crystal	space group	theory	field gradient Vzz (Fe) [×10²¹ V/m²]	field gradient's asymmetry (Fe)	field gradient Vzz (Co) [×10²¹ V/m²]	field gradient's asymmetry (Co)	quadrupole coupling size (Co) [MHz]	highest NQR line (Co) [MHz]
FeCoPd<sub>4</sub>	C2/m, No. 12	r2SCAN meta-GGA	-1.84	0.53	-4.43	0.02	45.0	9.64